[r2SCAN+rVV10] Si(111), with one H on each top Si atom, band of the Si-H stretch of SiH bonded to three Si (5 modes per cell) at the reacting site before the step Si-H* + Hf(NEtMe)4 → Si-Hf(NEtMe)3* + HNEtMe, 1.2 nm² cell: harmonic wavenumber (intensity-weighted mean) = 2149 cm-1, anharmonic wavenumber (Morse estimate) = 2068 cm-1, harmonic wavenumber with D in place of H = 1546 cm-1